Computed values

When the gas-phase dissociative ionization e⁻ + RhCp(CO)2 → RhCp(CO) + CO⁺ + 2 e⁻ is calculated with B2GP-PLYP-D3(BJ)//ωB97X-D3(BJ) (remark: not checked against measurements; a ground state's spin is unsure), the 0 K thermochemical threshold energy is 16.55 eV. When the gas-phase dissociative electron attachment e⁻ + ZnCp2 → ZnCp + Cp⁻ is calculated with PBE0-D3(BJ)//ωB97X-D3(BJ) (remark: not checked against measurements), the 0 K thermochemical threshold energy is 0.71 eV. When the gas-phase ion-pair formation e⁻ + SnF4(OMe2) → SnF3(OMe2)⁺ + F⁻ + e⁻ is calculated with r²SCAN-D4//ωB97X-D3(BJ) (remark: not checked against measurements), the 0 K thermochemical threshold energy is 9.24 eV. When the gas-phase electron-impact dissociative ionization e + PtCl(CO)2 → Pt(CO)2⁺ + Cl + 2e is calculated with B2GP-PLYP-D3(BJ)//ωB97X-D3(BJ) (remark: not checked against measurements), the 0 K thermochemical threshold energy is 11.10 eV. When the gas-phase dissociative electron attachment e⁻ + GaCl(NMe2) → GaCl⁻ + NMe2 is calculated with r²SCAN-D4//ωB97X-D3(BJ) (remark: not checked against measurements), the 0 K thermochemical threshold energy is 0.52 eV. When MoO2I⁻ formation by electron attachment to gas-phase MoO2ClI with loss of a neutral chlorine atom is calculated with ωB97M-V//ωB97X-D3(BJ) (remark: not checked against measurements), the 0 K thermochemical threshold energy is 1.30 eV. When NCO⁻ formation from VCl3(NCO) by gas-phase DEA with loss of neutral VCl3 is calculated with ωB97M-V//ωB97X-D3(BJ) (remark: not checked against measurements), the 0 K thermochemical threshold energy is -0.50 eV. We ran B2GP-PLYP-D3(BJ)//ωB97X-D3(BJ) on the gas-phase dissociative ionization e⁻ + CrO2Me2 → Cr(O)Me2⁺ + O + 2 e⁻ (remark: not checked against measurements; the double hybrid and the other functionals disagree; spin-contaminated) and found that its 0 K thermochemical threshold energy is 14.92 eV. We ran B2GP-PLYP-D3(BJ)//ωB97X-D3(BJ) on the gas-phase dissociative electron attachment e⁻ + SiH(NEt2) → Si(NEt2)⁻ + H (remark: not checked against measurements; a ground state's spin is unsure) and found that its 0 K thermochemical threshold energy is 3.06 eV. We ran PBE0-D3(BJ)//ωB97X-D3(BJ) on the gas-phase dissociative electron attachment e⁻ + Al(vinyl) → Al + C2H3⁻ (remark: not checked against measurements) and found that its 0 K thermochemical threshold energy is 2.77 eV. When ion-pair production in the gas phase (e + HfH2Cl2 → HfHCl2⁺ + H⁻ + e) is calculated with PBE0-D3(BJ)//ωB97X-D3(BJ) (remark: not checked against measurements), the 0 K thermochemical threshold energy is 10.14 eV. When the reaction Rh(NH3)(g) + e⁻ → Rh⁻(g) + NH3⁺(g) + e⁻ is calculated with ωB97M-V//ωB97X-D3(BJ) (remark: not checked against measurements; an atom's spin-orbit lowering may be too small), the 0 K thermochemical threshold energy is 10.16 eV. When C2F4⁻ formation by electron attachment to gas-phase C2F5 with loss of a neutral fluorine atom (parent molecule: pentafluoroethyl radical) is calculated with B2GP-PLYP-D3(BJ)//ωB97X-D3(BJ) (remark: not checked against measurements), the 0 K thermochemical threshold energy is 3.16 eV. We ran PBE0-D3(BJ)//ωB97X-D3(BJ) on the gas-phase ion-pair formation e⁻ + CHF2CF2 → C2HF3⁺ + F⁻ + e⁻ (parent molecule: 1,1,2,2-tetrafluoroethyl radical) (remark: not checked against measurements) and found that its 0 K thermochemical threshold energy is 9.15 eV. We ran PBE0-D3(BJ)//ωB97X-D3(BJ) on the gas-phase ion-pair formation e⁻ + InH(OEt) → InH⁻ + OEt⁺ (rearranged) + e⁻ (remark: not checked against measurements) and found that its 0 K thermochemical threshold energy is 7.76 eV. When the gas-phase dissociative electron attachment e⁻ + GeMeBr2 → GeMeBr⁻ + Br is calculated with B2GP-PLYP-D3(BJ)//ωB97X-D3(BJ) (remark: not checked against measurements), the 0 K thermochemical threshold energy is 0.99 eV. We ran B2GP-PLYP-D3(BJ)//ωB97X-D3(BJ) on gas-phase PH3⁺ formation via e⁻ + AgCl(PH3) → AgCl + PH3⁺ + 2e⁻ (remark: not checked against measurements) and found that its 0 K thermochemical threshold energy is 11.11 eV. When electron-attachment-induced NH2 loss from gas-phase HfCl(NH2)2 giving HfCl(NH2)⁻ is calculated with ωB97M-V//ωB97X-D3(BJ) (remark: not checked against measurements), the 0 K thermochemical threshold energy is 3.72 eV. When the gas-phase dissociative electron attachment e⁻ + OsBr4 → OsBr3⁻ + Br is calculated with ωB97M-V//ωB97X-D3(BJ) (remark: not checked against measurements; a ground state's spin is unsure), the 0 K thermochemical threshold energy is -0.88 eV. When gas-phase OH⁺ formation via e⁻ + HfCl(OH) → HfCl + OH⁺ + 2e⁻ is calculated with PBE0-D3(BJ)//ωB97X-D3(BJ) (remark: not checked against measurements; the spin-orbit correction may lower a closed shell slightly too much), the 0 K thermochemical threshold energy is 18.55 eV. We ran B2GP-PLYP-D3(BJ)//ωB97X-D3(BJ) on the gas-phase dissociative ionization e⁻ + Ti(OEt) → Ti⁺ + OEt + 2 e⁻ (remark: not checked against measurements; a ground state's spin is unsure; a structure keeps a stray imaginary mode) and found that its 0 K thermochemical threshold energy is 10.65 eV. When the gas-phase ion-pair formation e⁻ + Si(OMe)3(StBu) → Si(OMe)3⁺ + StBu⁻ + e⁻ is calculated with ωB97M-V//ωB97X-D3(BJ) (remark: not checked against measurements), the 0 K thermochemical threshold energy is 8.06 eV. We ran ωB97M-V//ωB97X-D3(BJ) on the gas-phase dissociative electron attachment e⁻ + TiH(NHMe)3 → TiH(NHMe)2 + NHMe⁻ (remark: not checked against measurements) and found that its 0 K thermochemical threshold energy is 3.11 eV. We ran CCSD(T)//ωB97X-D3(BJ) on the gas-phase dissociative electron attachment e⁻ + GeH3(OMe) → GeH3 + OCH3⁻ (remark: not checked against measurements) and found that its 0 K thermochemical threshold energy is 2.24 eV.